Calculated properties

r2SCAN+rVV10, Reuss's bound at 300 K gives pilsenite (Bi₄Te₃) a bulk modulus (Reuss bound) at 300 K calculated with r²SCAN of 29.7 GPa. r²SCAN gives stannite-type CuGaSe₄Zn₂ a density of 5.41 g/cc and an E_coh of 3.18 eV per atom. r²SCAN predicts that Au₄CaCd₂ in I4/mmm has an atomic volume of 20.3 Å3/atom. optB86b-vdW predicts that In₂PdSr in Cmcm has a heat of formation of -0.63 eV per atom. the Bethe-Salpeter equation for an X-ray absorption spectrum (on r2SCAN's bands) predicts that SSe₃Sn₄ in Pmn2₁ has a Bethe–Salpeter S 1s photoabsorption cross section at the lowest-energy peak of 0.37 Mb. As measured, S2Sn (P-3m1) has an ionisation energy of 6.44 eV (single crystal, 300 K, slight surface contamination, possible band bending, XPS). r²SCAN gives S₂Sn (111) in Fd3̄m an E_vac − E_VBM of 6.02 eV. an index that was given by hand predicts that OSc₅ in C2/c (gap: HSE06) (remark: with an index that was given by hand) has a mask-induced best-focus difference between two pitches of 12.7 nm, a thickness giving an optical density (OD) of 3 at a wavelength of 193 nm of 60 nm, a dense-line contrast of the mask of 99.2 %, a refractive index n of the film at 193 nm of 3.30 and an Im(ñ) of the film at 193 nm of 1.66. r2SCAN+rVV10 gives Ga₂GeO₅ (010) in P1̄ an E_vac − E_VBM of 7.71 eV.